Computed values

Crystal, Symmetry, Case, Theory, Result
orthorhombic ordered K₂ZnSn₀.₅Ge₀.₅, #38, -, HSE06 hybrid DFT, calculated band gap Eg 0.66 eV
orthorhombic Ag1 Cu1 S2 Tl2, #72, -, r2SCAN+rVV10, heat of formation -0.29 eV/atom
monoclinic H1 Se2 Sn1, #6, -, r2SCAN+rVV10 shifted to the HSE06 gap, calculated optical absorption onset relative to Eg 0.51 eV; lowest photon energy with direct absorption coefficient α_dir ≥ 10 μm⁻¹ 1.95 eV; α at 589 nm (direct transitions only) 9.4 per μm; limiting efficiency of a 0.5-micrometre-thick solar cell based on the direct absorption spectrum 7.8 %
NaBa2Ni3O6, C2/m, -, r2SCAN+U, single-crystal elastic constant C44 39.1 GPa; single-crystal elastic constant C55 32.4 GPa; single-crystal elastic constant C66 32.7 GPa; single-crystal elastic constant C15 -2.7 GPa; single-crystal elastic constant C25 -2.9 GPa; single-crystal elastic constant C35 1.8 GPa
Tl2HfI6, R-3, -, r2SCAN+rVV10, Vzz at the Tl nucleus 4.46 ×10²¹ V/m²; η of the EFG at Tl 0.00; Vzz at the Hf nucleus 1.18 ×10²¹ V/m²; η of the EFG at Hf 0.00; absolute value of eQV_zz/h at the hafnium nucleus 95.8 MHz; highest zero-field quadrupole resonance frequency of the Hf nuclei 20.5 MHz
Zn4SeS3, R3m, -, r2SCAN meta-GGA, single-crystal elastic constant C11 129 GPa; single-crystal elastic constant C12 51.6 GPa; single-crystal elastic constant C13 43.0 GPa; single-crystal elastic constant C33 139 GPa; single-crystal elastic constant C44 29.6 GPa; single-crystal elastic constant C14 12.6 GPa
orthorhombic Ba5 P4, #62, -, r2SCAN+rVV10 shifted to the HSE06 gap, long-wavelength refractive index 2.87; high-frequency relative permittivity 8.23; refractive index at 589 nm 3.67; long-wavelength birefringence 0.029; birefringence value (Δn) at λ = 589 nm 0.238; lowest photon energy with direct absorption coefficient α_dir ≥ 1 μm⁻¹ 1.78 eV
monoclinic As2 La6 Sn1 Te3, #12, -, r2SCAN+rVV10, lanthanum 5d occupation number per atom 2.0; lanthanum 4f occupation number per atom 0.2; centre of gravity of the occupied La 4f states with respect to the Fermi energy -2.07 eV; tin 5s occupation number per atom 1.3; centre of gravity of the occupied Sn 5s states with respect to the Fermi energy -6.84 eV; tin 5p occupation number per atom 3.0
tetragonal Pt1 Sn2 Y1, #129, -, r2SCAN meta-GGA, Y 4d contribution to N(EF) in states per eV per Y atom 0.38; Pt 5d contribution to N(EF) in states per eV per Pt atom 0.16; Sn 5s contribution to N(EF) in states per eV per Sn atom 0.059; Sn 5p contribution to N(EF) in states per eV per Sn atom 0.21
C16H8F8I4S2, P-1, -, r2SCAN+rVV10, energy separation ΔE to the next valence band 0.12 eV
orthorhombic Cs1 Cu2 Nb1 Te4, #33, -, r2SCAN+rVV10, electron density-of-states effective mass 3.3 m₀; CB effective density of states at room temperature 1.5e+20 cm⁻³; spacing of the two lowest CBs 0.00 eV; effective hole mass 0.87 m₀; valence band DOS mass 1.4 m₀; Nv at room temperature 3.9e+19 cm⁻³
cubic Ti1 V1 W2, #216, -, r2SCAN meta-GGA, titanium 3d occupation number per atom 2.9; centre of gravity of the occupied Ti 3d states with respect to the Fermi energy -1.67 eV; vanadium 3d occupation number per atom 3.9; centre of gravity of the occupied V 3d states with respect to the Fermi energy -1.59 eV; tungsten 5d occupation number per atom 5.1; centre of gravity of the occupied W 5d states with respect to the Fermi energy -2.29 eV
Fe6CoPt5, Immm, -, r2SCAN meta-GGA, "ωp 5.56 eV; root-mean-square Fermi velocity 4.76 ×10⁵ m/s; ρλ 11.0 ×10⁻¹⁶ Ω m²; minimum plasma energy ħω_p 5.39 eV; ωp,max 5.65 eV; best-axis ρλ 9.33 ×10⁻¹⁶ Ω m²"
SrPtAuBi2, P21/m, -, r2SCAN+rVV10, ratio of absorption cross-section to particle volume for a small sphere suspended in water at wavelengths of 400 to 700 nm 17 μm²/μm³; ratio of absorption cross-section to particle volume for a small sphere suspended in water at wavelengths of 700 to 1350 nm 6.5 μm²/μm³
orthorhombic Bi3 Cl4 Lu1 O4, #38, -, r2SCAN+rVV10, valence band DOS mass 3.3 m₀; Nv at room temperature 1.5e+20 cm⁻³; energy separation ΔE to the next valence band 0.21 eV
Cs3RbK2H6, C2/m, -, HSE06 hybrid DFT, calculated band gap Eg 3.45 eV
hexagonal C2 Nb4 Sb1 Zn1, #187, -, r2SCAN meta-GGA, real part ε1 of the complex permittivity for 633 nm light -0.79; Im(ε) at 633 nm 22
Zr6ZnSn2, P-62m, 119Sn Mössbauer spectrum, r2SCAN meta-GGA, Sn isomer shift δ (vs. CaSnO₃ or SnO₂) 1.70 mm/s; quadrupole splitting ΔEQ of Sn -0.86 mm/s; Vzz at the Sn nucleus 10.3 ×10²¹ V/m²; η of the EFG at Sn 0.00
Sr2Rh4SnBi3, P-4m2, -, r2SCAN meta-GGA, magnetization M 0.06 μB/atom
tetragonal Cr1 Ru3 Si2, #123, -, r2SCAN meta-GGA, Cr 3d contribution to N(EF) in states per eV per Cr atom 0.85; Ru 4d contribution to N(EF) in states per eV per Ru atom 0.36; Si 3p contribution to N(EF) in states per eV per Si atom 0.11
tetragonal Cu1 In6 Sr1, #123, -, r2SCAN meta-GGA, real part ε1 of the complex permittivity for 633 nm light -8.1; Im(ε) at 633 nm 24
monoclinic As1 Cd1 Fe2 O4, #15, -, r2SCAN+U, magnetization M 0.00 μB/atom
tetragonal Au12 Cu1 Mg3, #123, -, r2SCAN meta-GGA, copper 3d occupation number per atom 9.8; centre of gravity of the occupied Cu 3d states with respect to the Fermi energy -2.31 eV; gold 5d occupation number per atom 9.8; centre of gravity of the occupied Au 5d states with respect to the Fermi energy -4.78 eV
tetragonal Ga3 Mg1 Y2 Zn4, #115, -, r2SCAN meta-GGA, gallium 4p occupation number per atom 3.2; centre of gravity of the occupied Ga 4p states with respect to the Fermi energy -2.71 eV
monoclinic C₁₀H₂₂Br₂N₂, #15, -, r2SCAN+rVV10, Vzz at the N nucleus -2.18 ×10²¹ V/m²; η of the EFG at N 0.99; absolute value of eQV_zz/h at the nitrogen nucleus 1.08 MHz; highest zero-field quadrupole resonance frequency of the N nuclei 1.07 MHz; Vzz at the Br nucleus 9.61 ×10²¹ V/m²; η of the EFG at Br 0.20
Sc2Mg2AuCd3, P-4m2, -, r2SCAN meta-GGA, ratio of absorption cross-section to particle volume for a small sphere suspended in water at wavelengths of 400 to 700 nm 17 μm²/μm³; ratio of absorption cross-section to particle volume for a small sphere suspended in water at wavelengths of 700 to 1350 nm 6.5 μm²/μm³
tetragonal Ba1 Mg1 Tl1, #129, -, r2SCAN meta-GGA, Fermi-level DOS including spin-orbit effects 0.58 per eV per atom
BaMgBe2Cl8, R-3, -, r2SCAN meta-GGA, ab-plane hole mass 9.6 m₀; hole mass parallel to the c-axis 11 m₀
cubic Ca1 Cu4 Mg1, #216, -, r2SCAN meta-GGA, Vzz at the Ca nucleus 0.00 ×10²¹ V/m²; Vzz at the Mg nucleus 0.00 ×10²¹ V/m²; Vzz at the Cu nucleus -4.60 ×10²¹ V/m²; η of the EFG at Cu 0.00; absolute value of eQV_zz/h at the copper nucleus 24.5 MHz; highest zero-field quadrupole resonance frequency of the Cu nuclei 12.2 MHz
orthorhombic Ge6 Hf5 Sc5, #38, -, r2SCAN meta-GGA, average Bader volume of Sc 11.4 Å³; average Bader volume of Hf 18.6 Å³; average Bader volume of Ge 26.2 Å³
rhombohedral La3 S8 Y5, #166, -, r2SCAN meta-GGA, ratio of absorption cross-section to particle volume for a small sphere suspended in water at wavelengths of 400 to 700 nm 60 μm²/μm³; ratio of absorption cross-section to particle volume for a small sphere suspended in water at wavelengths of 700 to 1350 nm 4.3 μm²/μm³
ThMgZn4, P6/mmm, -, r2SCAN meta-GGA, width of the hyperbolic frequency range 0.00 eV; average imaginary part of the interband relative permittivity (800–2500 nm) 45